DFT results

hexagonal Ti<sub>4</sub>C<sub>2</sub>PSe (P-6m2)
functional: DFT-PBEsol
elastic stiffness constant C<sub>33</sub>: 360.0 GPa
elastic stiffness constant C<sub>44</sub>: 173.7 GPa
ν<sub>H</sub>: 0.214
v<sub>L</sub> (polycrystal): 8.284 km s⁻¹
isotropic aggregate V<sub>S</sub>: 4.995 km s⁻¹
elastic-constant Debye temperature T<sub>D</sub>: 706.0 K

IrNi2 (I4/mmm)
functional: DFT-HSE06
elastic stiffness constant C<sub>33</sub>: 285.6 GPa
elastic stiffness constant C<sub>44</sub>: 194.1 GPa
ν<sub>H</sub>: 0.318

tetragonal K<sub>5</sub>AuO<sub>2</sub>Te (P4/mmm)
functional: DFT-r2SCAN
elastic stiffness constant C<sub>33</sub>: 60.22 GPa
elastic stiffness constant C<sub>44</sub>: 8.27 GPa
ν<sub>H</sub>: 0.292
v<sub>L</sub> (polycrystal): 3.474 km s⁻¹
isotropic aggregate V<sub>S</sub>: 1.883 km s⁻¹
elastic-constant Debye temperature T<sub>D</sub>: 202.0 K

tetragonal Sr<sub>3</sub>CaZn<sub>2</sub> (P4/mmm)
functional: DFT-PBEsol
elastic stiffness constant C<sub>33</sub>: 36.18 GPa
elastic stiffness constant C<sub>44</sub>: 16.70 GPa
ν<sub>H</sub>: 0.222
v<sub>L</sub> (polycrystal): 3.422 km s⁻¹
isotropic aggregate V<sub>S</sub>: 2.046 km s⁻¹
elastic-constant Debye temperature T<sub>D</sub>: 208.7 K

tetragonal Ta<sub>3</sub>Nb<sub>4</sub> (I4/mmm)
functional: DFT-PBEsol
elastic stiffness constant C<sub>33</sub>: 278.9 GPa
elastic stiffness constant C<sub>44</sub>: 40.85 GPa
ν<sub>H</sub>: 0.381
v<sub>L</sub> (polycrystal): 4.590 km s⁻¹
isotropic aggregate V<sub>S</sub>: 2.014 km s⁻¹
elastic-constant Debye temperature T<sub>D</sub>: 260.3 K

NbPt3 (I4/mmm)
functional: DFT-HSE06
elastic stiffness constant C<sub>33</sub>: 400.5 GPa
elastic stiffness constant C<sub>44</sub>: 152.9 GPa
ν<sub>H</sub>: 0.313

tetragonal RuIr<sub>5</sub>Ga<sub>4</sub> (P4/mmm)
functional: DFT-PBEsol
elastic stiffness constant C<sub>33</sub>: 296.8 GPa
elastic stiffness constant C<sub>44</sub>: 98.29 GPa
ν<sub>H</sub>: 0.341
v<sub>L</sub> (polycrystal): 4.893 km s⁻¹
isotropic aggregate V<sub>S</sub>: 2.406 km s⁻¹
elastic-constant Debye temperature T<sub>D</sub>: 335.4 K

hexagonal Zr<sub>6</sub>RuSe<sub>2</sub> (P-62m)
functional: DFT-r2SCAN
elastic stiffness constant C<sub>33</sub>: 188.3 GPa
elastic stiffness constant C<sub>44</sub>: 74.05 GPa
ν<sub>H</sub>: 0.293
v<sub>L</sub> (polycrystal): 5.268 km s⁻¹
isotropic aggregate V<sub>S</sub>: 2.853 km s⁻¹
elastic-constant Debye temperature T<sub>D</sub>: 349.6 K

tetragonal ScMo<sub>2</sub>In<sub>4</sub> (I4/mmm)
functional: DFT-PBEsol
elastic stiffness constant C<sub>33</sub>: 232.7 GPa
elastic stiffness constant C<sub>44</sub>: 51.24 GPa
Γ-point frequency of the computational cell's topmost phonon branch: 220.8 1/cm
ν<sub>H</sub>: 0.325

tetragonal VZn<sub>2</sub>Ga (P4/mmm)
functional: DFT-r2SCAN
elastic stiffness constant C<sub>33</sub>: 235.5 GPa
elastic stiffness constant C<sub>44</sub>: 92.32 GPa
ν<sub>H</sub>: 0.239
v<sub>L</sub> (polycrystal): 5.711 km s⁻¹
isotropic aggregate V<sub>S</sub>: 3.346 km s⁻¹
elastic-constant Debye temperature T<sub>D</sub>: 461.7 K

tetragonal Ti<sub>3</sub>RhPt<sub>2</sub> (P4/mmm)
functional: DFT-r2SCAN
elastic stiffness constant C<sub>33</sub>: 335.6 GPa
elastic stiffness constant C<sub>44</sub>: 78.50 GPa
ν<sub>H</sub>: 0.350
v<sub>L</sub> (polycrystal): 5.082 km s⁻¹
isotropic aggregate V<sub>S</sub>: 2.439 km s⁻¹
elastic-constant Debye temperature T<sub>D</sub>: 330.3 K

tetragonal V<sub>5</sub>Cr<sub>4</sub>Zn (P4/mmm)
functional: DFT-PBEsol
elastic stiffness constant C<sub>33</sub>: 318.6 GPa
elastic stiffness constant C<sub>44</sub>: 7.45 GPa
ν<sub>H</sub>: 0.426